DFT results

Al2SbAs (P-4m2), Ti on Al's site, an ordered alloy / DD-RSH-CAM / distance from the Ti atom to its nearest neighbour, As (charge +1): 2.49 Å / displacement of the Ti atom from the lattice site (charge +1): 0.14 Å / distance from the Ti atom to its nearest neighbour, As (charge 0): 2.55 Å / displacement of the Ti atom from the lattice site (charge 0): 0.21 Å / distance from the Ti atom to its nearest neighbour, As (charge -1): 2.61 Å / displacement of the Ti atom from the lattice site (charge -1): 0.14 Å